{"compound": "tetragonal Al(OH)F2", "space_group": "I41/amd", "method": "r²SCAN", "ρ [g cm⁻³]": 2.32, "ΔE vs. competing phases [meV atom⁻¹]": 8, "cohesive energy Ec [eV atom⁻¹]": 5.04}